DFT results

Ag3 Cd3 In2 (Fmmm) | r2SCAN+D3(BJ)-ATM | volume: 19.8 Å³/atom
calcite-type indium(III) borate, neutral B vacancy, supercell size: 40 atoms | r2SCAN | net spin moment of the cell: 3 μB